Simulation summary

Within HISS, tellurium replacing oxygen in m-zirconium oxide (3-fold Zr-coordinated O site, mean distance 2.09 Å, total magnetic moment 0 μB for q = +8 and 1 μB for q = +7) (remark: it has rearranged away from the named sites; one charge is never the lowest (negative U); an unsure charge correction; this method missed its lab check) is found to have a transition level above valence band (+8/+7) of 2.48 eV and a transition level below conduction band (+8/+7) of 3.66 eV.
Si–N bond cleavage in Si(OSiH3)2(NH2)-NHSiH3 (silicon oxynitride cluster model) via acid hydrolysis with H3O⁺ in water (with 3 extra explicit water molecules and 1 M etchant, via an associative route) was studied in PBE0-D3(BJ)/SMD//B3LYP-D4 (remark: this method missed its lab check; ωB97M-V's Si-N barriers are far below those from measured etch rates), where its Gibbs energy barrier at 25 °C (largest rise from the reactants or any minimum reached first) equals 32.8 kJ/mol and its log10 of the Eyring rate per bond in s⁻¹ (25 °C, 1 mol/L of etchant) equals 7.0.
Within HSE06 (relaxed in HSE06), an O vacancy in amorphous Ga-Zn oxide (Ga:Zn = 1:1) (162-atom sample no. 4, Fermi level at the conduction band minimum, against ½O2) (remark: a learned potential made the glass; not checked against measurements; corrected for the glass's own relaxation) is found to have a formation energy at the most stable site (charge +2) of 3.05 eV and a formation energy at the most stable site (charge 0) of 2.80 eV.
Within DFT (PBEsol), Heusler Cu2InSc (Fm-3m) (structure optimized with r2SCAN) is found to have a product ρλ of resistivity and mean free path (constant mean free path) of 13.3 ×10⁻¹⁶ Ω m².
Within rev-vdW-DF2, Ni_3/m-HfO2(-111) (clean surface) (non-reacted adsorption configuration) (remark: the same calculation in r2SCAN+rVV10 missed its lab check; the heaped form may be barely stable, or a saddle) is found to have an energy of the heaped or upright form less the flat-lying form of 0.12 eV.
the gas-phase dissociative electron attachment e⁻ + Ge(O)Me → GeO + CH3⁻ was studied in r²SCAN-D4//ωB97X-D3(BJ) (remark: not checked against measurements), where its thermochemical threshold energy at 0 K equals 0.75 eV.
Within r²SCAN with HSE06 band edges, aluminum replacing carbon in 3C-carborundum (F-43m) (remark: an unsure finite-size correction; this method missed its lab check) is found to have a transition level above valence band (+4/+3) of 0.39 eV and a transition level below conduction band (+4/+3) of 1.84 eV.
the gas-phase reaction e + WO3 → WO2 + O⁺ + 2e was studied in r²SCAN-D4//ωB97X-D3(BJ) (remark: not checked against measurements), where its thermochemical threshold energy at 0 K equals 20.05 eV.
the gas-phase dissociative electron attachment e⁻ + TiCp(OH)3 → Ti(OH)3⁻ + Cp was studied in r²SCAN-D4//ωB97X-D3(BJ) (remark: not checked against measurements), where its thermochemical threshold energy at 0 K equals 2.94 eV.
Within r²SCAN+rVV10, a CaTiO3-based perovskite alloy with 1 Y on the Ti sublattice and 1 F on the O sublattice per 8 formula units (most stable arrangement identified, P1 cell fully relaxed at 0 GPa) (remark: not checked against measurements) is found to have a mean bond length of Ca of 2.441 Å, a shortest bond of Ca of 2.272 Å, an effective coordination number of Ca of 7.1, a largest displacement of Ca from its ideal site of 0.35 Å, a mean bond length of Ti of 1.944 Å and a shortest bond of Ti of 1.787 Å.
Within ωB97M-V/SMD//B3LYP-D4, the aqueous reaction HF + Si(NH2)2(OSiH3)(NHSiH3) → SiH3(NH2) + SiF(NH2)2(OSiH3) (undissociated molecules at 1 mol/L in pure water, no explicit solvent) (remark: checked against only a few measurements; the continuum hydrates HF too weakly) is found to have a Gibbs energy of reaction at 25 °C of -80.5 kJ/mol and an electronic energy of reaction of -72.7 kJ/mol.
Within ωB97M-V//ωB97X-D3(BJ), gas-phase negative ion formation via e⁻ + CoClBr → CoBr + Cl⁻ (remark: not checked against measurements) is found to have a thermochemical threshold energy at 0 K of 0.51 eV.
Within rev-vdW-DF2//r²SCAN+rVV10, tetrakis(dimethylamido)hafnium adsorbed on a full inhibitor layer of aniline (bound by aniline + OH* → C6H6N* + H2O; 2.7 per nm²) on non-crystalline TiO2 with 4.1 surface OH groups per square nanometer (A = 1.46 nm² per cell) (remark: not checked against measurements; one patch of a glass that a learned potential made) is found to have a molecular adsorption energy (negative if bound) of -1.92 eV.
the gas-phase dissociative ionization e⁻ + HfCl4(SMe2) → HfCl3(SMe2)⁺ + Cl + 2 e⁻ was studied in B2GP-PLYP-D3(BJ)//ωB97X-D3(BJ) (remark: not checked against measurements), where its thermochemical threshold energy at 0 K equals 10.87 eV.
The reaction HF(g) → HF(surface, split or whole) on rearranged form of amorphous SiO2 with free OH, after adsorbing 5.5 HF per nm² (1.45 nm² cell) was studied in RPBE//r²SCAN+rVV10 (remark: not checked against measurements; a rebuilt layer, which a real surface needn't reach; its edge-sharing tetrahedra may be unusually reactive; one patch of a glass that a learned potential made), where its mean reaction energy (from zero up to this coverage) equals -0.96 eV and its mean reaction energy (from 4.1 per nm² up to this coverage) equals -0.43 eV.
Within HSE06 on r²SCAN geometries, an O atom (bonded to 2 In and 1 Zn at 1.99 to 2.18 Å) in amorphous In-Zn oxide (In:Zn = 2:1) (defect-free, quenched sample 1) (remark: such values missed their lab check; a learned potential made the glass) is found to have a quadrupole coupling C_Q of ¹⁷O of -3.68 MHz.